Relaxed structures from a DFT study of these cases:
- bulk polar (Pca21) ZrO2; stress-free
- bulk bcc W; stress-free
- a shorted capacitor of polar (Pca21) ZrO2 (001) between W(110) electrodes; 8 cation planes thick, bcc W strained to fit the film, abrupt single-domain model

They can include metastable forms, forms that only their symmetry keeps from distorting, and reference structures, such as a clean host or a free molecule. Many lattices were held, and may come from another functional. Learned potentials proposed many of the starting structures, and made any amorphous part.

A periodic stack of film and electrode (3 F, 96 O, 55 W and 48 Zr atoms), relaxed in r2SCAN+rVV10 with its third lattice vector free:
202
Lattice="5.2694 0 0 0 15.1772 0 1.6343 5.0849 32.0368" pbc="T T T"
Zr 5.126 15.068 0.006
O 3.348 6.063 0.635
O 3.435 0.991 0.743
O 0.792 1.544 0.74
O 0.708 6.641 0.691
O 3.384 11.126 0.815
O 0.776 11.664 0.753
O 3.992 3.597 1.094
O 1.342 4.047 1.057
O 3.949 8.638 1.162
O 1.318 9.095 1.195
O 4.032 13.7 1.194
O 1.415 14.133 1.179
Zr 5.356 2.612 2.447
Zr 2.709 5.014 2.42
Zr 5.353 7.69 2.48
Zr 2.716 10.046 2.516
Zr 5.393 12.7 2.498
Zr 2.759 15.117 2.497
O 4.518 0.945 3.23
O 1.873 1.626 3.196
O 4.485 5.989 3.157
O 1.857 6.682 3.187
O 4.508 11.041 3.249
O 1.874 11.725 3.264
O 3.765 3.632 3.674
O 1.135 3.996 3.664
O 3.784 8.67 3.736
O 1.144 9.044 3.749
O 3.796 13.738 3.748
O 1.161 14.106 3.74
Zr 2.417 2.62 4.997
Zr 5.041 4.986 4.984
Zr 2.403 7.683 5.029
Zr 5.054 15.095 5.038
Zr 5.048 10.049 5.054
Zr 2.419 12.752 5.053
O 3.277 0.92 5.727
O 0.646 1.633 5.709
O 3.274 5.977 5.7
O 0.628 6.69 5.708
O 3.277 11.04 5.753
O 0.645 11.751 5.76
O 3.995 3.612 6.242
O 1.355 4.005 6.234
O 3.982 8.665 6.289
O 1.353 9.056 6.294
O 3.992 13.727 6.304
O 1.355 14.124 6.303
Zr 5.375 2.618 7.538
Zr 2.736 4.978 7.535
Zr 5.372 7.684 7.565
Zr 2.739 10.047 7.581
Zr 5.385 12.748 7.591
Zr 2.755 15.102 7.581
O 1.894 1.645 8.222
O 4.509 5.974 8.24
O 1.881 6.693 8.243
O 4.524 11.03 8.269
O 1.888 11.758 8.28
O 4.53 16.083 8.252
O 3.799 3.606 8.791
O 1.165 4.001 8.786
O 3.805 8.667 8.832
O 1.165 9.058 8.832
O 3.816 13.72 8.853
O 1.182 14.125 8.856
Zr 2.418 2.605 10.075
Zr 5.047 4.975 10.073
Zr 2.409 7.684 10.094
Zr 5.048 10.051 10.113
Zr 2.413 12.755 10.133
Zr 5.041 15.088 10.131
O 0.617 16.832 10.722
O 3.263 5.969 10.773
O 0.63 6.693 10.786
O 3.256 11.016 10.78
O 0.636 11.762 10.81
O 3.251 16.057 10.766
O 3.982 3.601 11.326
O 1.345 3.994 11.322
O 3.973 8.665 11.376
O 1.346 9.055 11.37
O 3.976 13.698 11.409
O 1.343 14.126 11.416
Zr 5.373 2.594 12.594
Zr 2.724 4.96 12.6
Zr 5.364 7.697 12.621
Zr 2.733 10.062 12.64
Zr 5.411 12.753 12.685
Zr 2.78 15.079 12.686
O 4.601 15.992 13.206
O 1.931 16.843 13.205
O 4.51 5.966 13.279
O 1.86 6.683 13.346
O 4.557 10.991 13.268
O 1.927 11.79 13.33
O 3.795 3.584 13.842
O 1.17 3.986 13.848
O 3.797 8.665 13.946
O 1.159 9.067 13.899
O 3.872 13.659 13.985
O 1.231 14.137 13.987
Zr 2.386 2.546 15.122
Zr 5.028 4.96 15.076
Zr 2.351 7.7 15.147
Zr 5.017 10.104 15.154
Zr 5.042 15.095 15.2
Zr 2.407 12.805 15.259
O 3.195 15.912 15.567
O 5.768 16.906 15.624
O 3.27 5.983 15.786
O 3.241 11.028 15.77
O 5.886 11.842 15.762
O 5.867 6.712 15.904
O 3.905 3.574 16.327
O 1.275 4.054 16.37
O 1.222 9.106 16.425
O 3.854 8.712 16.553
O 3.973 13.69 16.649
O 1.29 14.215 16.645
F 2.057 16.975 17.548
Zr 2.757 4.949 17.585
Zr 2.632 10.08 17.644
Zr 5.409 17.897 17.622
Zr 5.271 7.732 17.678
Zr 5.505 12.786 17.805
Zr 2.875 15.021 17.827
F 4.837 10.749 17.968
O 2.143 11.989 18.107
O 4.437 16.241 18.213
F 0.97 5.951 18.285
O 3.563 6.681 18.361
O 4.215 4.037 18.636
O 1.468 8.736 18.891
O 1.528 3.74 19.027
W 2.339 12.204 20.201
W 4.379 16.232 20.341
W 3.505 6.682 20.407
W 4.709 13.525 20.448
W 6.313 5.278 20.501
W 2.857 9.379 20.505
W 5.157 10.842 20.476
W 1.845 14.9 20.507
W 3.918 3.847 20.572
W 5.809 7.957 20.629
W 1.504 17.54 20.556
W 2.438 4.561 22.645
W 1.451 10.108 22.59
W 3.845 11.437 22.563
W 6.265 12.806 22.607
W 3.366 14.191 22.608
W 5.323 18.317 22.644
W 4.837 5.911 22.67
W 1.969 7.295 22.684
W 4.335 8.675 22.658
W 5.765 15.567 22.672
W 2.918 16.946 22.663
W 5.77 8 24.839
W 2.899 9.381 24.819
W 5.304 10.747 24.817
W 2.44 12.126 24.803
W 4.825 13.484 24.785
W 1.96 14.888 24.822
W 4.348 16.259 24.849
W 6.24 5.212 24.868
W 3.369 6.608 24.857
W 1.477 17.646 24.872
W 3.863 19.015 24.878
W 1.936 7.306 27.034
W 3.897 11.423 26.987
W 6.315 12.794 26.985
W 3.418 14.178 27
W 5.788 15.551 27.019
W 2.369 4.522 27.078
W 4.776 5.919 27.054
W 4.343 8.675 27.054
W 1.485 10.047 27.054
W 2.911 16.961 27.089
W 5.27 18.297 27.121
W 4.871 13.378 29.073
W 2.075 14.894 29.105
W 6.077 5.29 29.16
W 3.155 6.632 29.232
W 2.999 9.501 29.201
W 5.337 10.814 29.163
W 2.417 12.107 29.244
W 3.74 19.089 29.221
W 5.727 7.867 29.27
W 4.514 16.096 29.301
W 1.5 17.428 29.308
O 2.287 8.188 30.586
O 4.885 9.293 30.622
O 5.194 19.401 30.735
O 2.225 13.634 30.768
O 4.792 14.514 30.804
O 2.453 18.522 30.818
Zr 4.059 7.65 31.993
Zr 6.643 10.132 31.961
Zr 3.988 12.834 31.968
Zr 6.625 15.169 32.026
Zr 4.124 17.805 31.999

A periodic stack of film and electrode (3 F, 96 O, 55 W and 48 Zr atoms), relaxed in r2SCAN+rVV10 with its third lattice vector free:
202
Lattice="5.2694 0 0 0 15.1772 0 -0.4649 1.4704 32.0746" pbc="T T T"
Zr 2.385 2.502 0.091
O 3.32 6.005 0.642
O 3.451 11.104 0.643
O 3.373 0.906 0.722
O 0.706 1.537 0.722
O 0.715 6.626 0.745
O 0.84 11.684 0.736
O 1.333 4.025 1.149
O 4.022 8.619 1.098
O 1.404 9.067 1.094
O 3.986 3.582 1.168
O 4.049 13.686 1.22
O 1.414 14.119 1.265
Zr 2.782 10.07 2.424
Zr 0.093 2.629 2.498
Zr 2.724 4.985 2.489
Zr 0.104 7.686 2.489
Zr 0.19 12.724 2.535
Zr 2.794 15.106 2.557
O 4.557 0.923 3.228
O 1.922 1.663 3.159
O 4.508 5.985 3.168
O 1.886 6.686 3.184
O 4.564 11.015 3.152
O 1.949 11.744 3.22
O 3.806 3.624 3.734
O 1.17 4.002 3.728
O 3.808 8.684 3.694
O 1.188 9.068 3.688
O 3.866 13.713 3.77
O 1.226 14.127 3.784
Zr 2.435 2.631 5.043
Zr 5.061 4.997 5.033
Zr 2.438 7.695 5.01
Zr 5.084 10.047 5.015
Zr 2.457 12.75 5.072
Zr 5.085 15.099 5.073
O 3.286 0.905 5.702
O 0.663 1.655 5.71
O 3.288 5.975 5.698
O 0.653 6.716 5.682
O 3.313 11.027 5.705
O 0.659 11.771 5.695
O 4.006 3.607 6.284
O 1.369 4.022 6.285
O 4.015 8.663 6.259
O 1.38 9.074 6.257
O 4.011 13.727 6.311
O 1.376 14.13 6.313
Zr 0.144 2.644 7.583
Zr 2.777 4.988 7.578
Zr 0.138 7.689 7.559
Zr 2.78 10.04 7.561
Zr 0.143 12.748 7.589
Zr 2.775 15.112 7.594
O 4.57 0.907 8.223
O 1.929 1.667 8.235
O 4.565 5.96 8.22
O 1.927 6.718 8.212
O 4.563 11.017 8.224
O 1.936 11.775 8.214
O 3.851 3.605 8.835
O 1.218 4.022 8.841
O 3.846 8.659 8.812
O 1.212 9.072 8.809
O 3.851 13.727 8.836
O 1.214 14.134 8.836
Zr 2.443 2.645 10.127
Zr 5.075 4.983 10.122
Zr 2.441 7.686 10.101
Zr 5.078 10.038 10.098
Zr 2.447 12.752 10.108
Zr 5.083 15.114 10.116
O 3.28 0.896 10.738
O 3.278 5.945 10.74
O 0.643 6.729 10.728
O 3.285 11.011 10.741
O 0.646 11.784 10.729
O 0.651 1.676 10.756
O 4.003 3.596 11.386
O 1.366 4.026 11.399
O 4.004 8.655 11.354
O 1.366 9.075 11.352
O 4.002 13.725 11.365
O 1.373 14.137 11.361
Zr 0.146 7.679 12.634
Zr 2.781 10.031 12.624
Zr 0.142 12.749 12.619
Zr 2.782 15.115 12.639
Zr 0.161 2.639 12.667
Zr 2.796 4.992 12.663
O 4.608 0.862 13.226
O 4.613 5.91 13.227
O 1.969 6.762 13.212
O 4.573 11.004 13.242
O 1.935 11.784 13.234
O 1.973 1.7 13.251
O 3.892 3.582 13.938
O 3.855 8.645 13.894
O 1.219 9.09 13.897
O 3.866 13.703 13.91
O 1.232 14.134 13.885
O 1.258 4.042 13.974
Zr 2.423 12.696 15.134
Zr -0.195 15.068 15.135
Zr 2.447 2.657 15.2
Zr -0.195 4.99 15.198
Zr 2.403 7.734 15.153
Zr 5.047 10.053 15.153
O 3.246 5.95 15.645
O 0.624 6.763 15.645
O 3.314 0.888 15.694
O 0.657 1.675 15.691
O 3.224 10.954 15.718
O 0.603 11.777 15.762
O 1.343 14.025 16.423
O 3.935 3.673 16.494
O 3.957 8.63 16.465
O 1.267 9.137 16.48
O 3.927 13.753 16.49
O 1.308 3.963 16.631
Zr 0.005 2.501 17.628
Zr 2.762 5.146 17.622
Zr 2.69 15.093 17.642
Zr 0.147 7.71 17.661
Zr 2.814 9.882 17.724
Zr 0.078 12.808 17.686
O 4.76 5.803 18.003
O 2.115 7.061 17.962
O 3.318 1.802 18.125
O 0.731 15.809 18.072
O 4.159 11.282 18.178
O 1.497 11.402 18.578
W 3.195 1.789 20.127
W 4.899 5.796 20.069
W 2.126 7.3 20.051
W 0.706 15.508 20.076
W 1.527 9.992 20.242
W 4.077 11.411 20.23
W 1.324 12.79 20.223
W 4.451 8.635 20.251
W 3.65 14.156 20.254
W 0.242 3.137 20.388
W 2.591 4.488 20.373
W 4.538 1.037 22.415
W 1.655 2.393 22.427
W 4.048 3.818 22.437
W 1.172 5.24 22.405
W 3.567 6.577 22.393
W 0.691 7.922 22.367
W 3.07 9.31 22.391
W 0.218 10.715 22.389
W 2.615 12.074 22.407
W -0.225 13.484 22.392
W 2.152 14.866 22.375
W 3.105 1.735 24.594
W 0.235 3.122 24.604
W 2.615 4.505 24.594
W -0.263 5.891 24.598
W 2.134 7.268 24.594
W 4.542 8.64 24.592
W 1.659 10.005 24.597
W 4.053 11.399 24.588
W 1.169 12.783 24.576
W 3.567 14.15 24.588
W 0.696 15.526 24.591
W 1.637 2.418 26.8
W 4.037 3.78 26.797
W 1.204 5.208 26.819
W 3.6 6.606 26.808
W 0.726 7.972 26.84
W 3.117 9.319 26.78
W 0.213 10.699 26.803
W 2.609 12.093 26.784
W -0.267 13.473 26.789
W 2.145 14.863 26.801
W 4.501 16.215 26.79
W 2.643 4.491 28.834
W 3.968 11.405 28.817
W 0.187 3.022 28.93
W -0.205 5.864 28.861
W 1.148 12.874 28.906
W 0.665 15.551 28.921
W 2.205 7.411 29.011
W 1.658 10.091 28.97
W 3.163 1.714 29.071
W 4.563 8.607 29.09
W 3.433 14.155 29.055
O 1.879 3.104 30.237
O 4.748 12.695 30.243
O 0.508 7.248 30.308
O 0.294 9.934 30.634
O 3.24 15.504 30.727
F -0.016 4.829 30.914
F 2.724 5.497 30.898
F 2.893 10.758 30.853
O 0.601 15.337 30.889
Zr 4.554 6.534 32.011
Zr 1.897 9.074 31.952
Zr 2.037 14.292 32.043
Zr 4.684 11.546 32.051
Zr 4.655 16.469 32.057
